m-hafnium oxide, point defect Co(Hf), charge +2, spin 3/2, about C1 symmetry, nucleus: O with 3 Hf at 2.06 to 2.12 Å, 5.2 Å from the atom with the most spin by DD-PBE0 on HSE06 geometries (remark: a lower, rearranged state exists; the ground state is unsure) -> isotropic ¹⁷O hyperfine coupling a -4.28 MHz, axial ¹⁷O hyperfine coupling b (A∥ = a + 2b) -5.30 MHz, quadrupole coupling eQVzz/h of ¹⁷O -0.80 MHz, net spin on the atom (in its Voronoi cell) 0.093 electrons
alpha-quartz silica [P3221], Hf(Si)–V(O), charge -1, spin 1/2, about C1 symmetry, nucleus: O with 1 Si at 1.58 Å and 1 Hf at 1.97 Å, 1.97 Å from the atom with the most spin by DD-PBE0 on HSE06 geometries (remark: a lower, rearranged state exists) -> isotropic ¹⁷O hyperfine coupling a -1.08 MHz, axial ¹⁷O hyperfine coupling b (A∥ = a + 2b) -4.27 MHz, quadrupole coupling eQVzz/h of ¹⁷O -2.54 MHz, net spin on the atom (in its Voronoi cell) 0.047 electrons